Computed values

[PET-MAD-S 1.6 (machine-learned potential)] Li3Zr2Ir3B in R3m, S substituting for B, 1 in 4: substitution energy = 0.13 eV
[BLYP] Ir3O8W in #71, bismuth substituting for iridium (site 1 of 2), 1 of 6 replaced: substitution energy = 0.38 eV
[SCAN] Ba2HfO6Pb in #225, antimony substituting for lead, 1 of 4 replaced (remark: doubtful: it includes the strain energy of another functional's geometry): substitution energy = -1.26 eV
[PBEsol] stage-1 C6Li, nickel substituting for lithium, -3% biaxial strain in the (0001) plane, 1/6 doping: substitution energy = 1.98 eV
[r²SCAN+D3(BJ)-ATM] O2Ti in #152, fluorine substituting for oxygen, 1 of 18 replaced (remark: doubtful: it includes the strain energy of another functional's geometry): substitution energy = 0.77 eV
[SCAN] CsCl-type LiHg in Pm-3m, Ag substituting for Hg, 1 in 16 (remark: doubtful: it includes the strain energy of another functional's geometry): substitution energy = 0.47 eV
[r²SCAN+D3(BJ)] β-InSe in P63/mmc, As substituting for Se, 1 in 16: substitution energy = 1.77 eV
[PET-OMat-S (machine-learned potential)] Co6MoTa in #123, niobium substituting for molybdenum, 1 of 4 replaced: substitution energy = -0.53 eV
[r2SCAN] As6B5Ga in #8, germanium substituting for arsenic (site 5 of 6), 1 of 18 replaced: substitution energy = 0.73 eV
[SevenNet-0 (machine-learned potential)] AsFe2 in #129, manganese substituting for iron (12-fold site), 1 of 16 replaced: substitution energy = -0.14 eV
[SevenNet-l3i5 (machine-learned potential)] Zr2Au in I4/mmm, Pt substituting for Au, 1 in 9: substitution energy = -0.68 eV
[vdW-DF-C09] cubic GaP, tellurium substituting for phosphorus, 1 of 27 replaced (remark: doubtful: it includes the strain energy of another functional's geometry): substitution energy = 1.53 eV
[PBE] Al3N2P in P3m1, Fe substituting for Al (site 3 of 6), 1 in 18: substitution energy = 2.32 eV
[SCAN] Pt in Fm-3m, Ag substituting for Pt, 1 in 27 (remark: doubtful: it includes the strain energy of another functional's geometry): substitution energy = 0.11 eV
[PBEsol] Ga3AlO6 in R3, Zn substituting for Ga (site 1 of 3), 1 in 12 (remark: doubtful: it includes the strain energy of another functional's geometry): substitution energy = 3.05 eV
[vdW-DF-C09] Ba5Si3 in #130, arsenic substituting for silicon (next to 1 Si), 1 of 12 replaced (remark: doubtful: it includes the strain energy of another functional's geometry): substitution energy = -1.45 eV
[PET-MAD-S 1.6 (machine-learned potential)] AlAuGa in #166, silver substituting for gold, 1 of 8 replaced: substitution energy = 1.20 eV
[MACE-MPA-0 (machine-learned potential)] GeO6Si2 in #5, gallium substituting for silicon, 1 of 8 replaced: substitution energy = 4.51 eV
[PBEsol] AlClH6O4 in #15, iodine substituting for chlorine, 1 of 4 replaced: substitution energy = 1.07 eV
[LDA] GeSSe, iodine substituting for selenium in a sheet, 1 of 12 replaced (remark: doubtful: it includes the strain energy of another functional's geometry): substitution energy = -0.97 eV
[LDA] ordered Ge0.5Si0.5O2 in #65, boron substituting for silicon, 1 of 4 replaced (remark: doubtful: it includes the strain energy of another functional's geometry): substitution energy = 5.24 eV
[PBEsol] low cristobalite (O2Si), antimony substituting for silicon, 1 of 8 replaced (remark: doubtful): substitution energy = 6.15 eV
[MACE-MPA-0 (machine-learned potential)] sulvanite-type Cu3Se4V, tellurium substituting for selenium, 1 of 16 replaced: substitution energy = 0.49 eV
[PBE] PdSeS in P21/c, As substituting for S, 1 in 8 (remark: doubtful: it includes the strain energy of another functional's geometry): substitution energy = 0.00 eV